Calculated properties

Calculations on the lithium ruthenium iridium oxide Li$_4$RuIrO$_6$ in C2 with r2SCAN yield an electron effective mass m* of 3.90 m_e.

Calculations on the Zr-Ir-Pt-Cu compound ZrIrPtCu in Pmmm with r2SCAN yield a first-neighbor distance r(Pt–Cu) of 2.73 Å and a first-neighbor distance r(Zr–Ir) of 2.73 Å.

Calculations on the potassium cerium protactinium sulfide K$_4$Ce$_3$PaS$_8$ in R$\bar{3}$m with r2SCAN+rVV10 yield a total magnetic moment per atom of 0.31 Bohr magnetons per atom.

Calculations on CuAsF5 in C2/c with r2SCAN+U+rVV10 yield a formation energy from the elements of -2.04 eV atom⁻¹.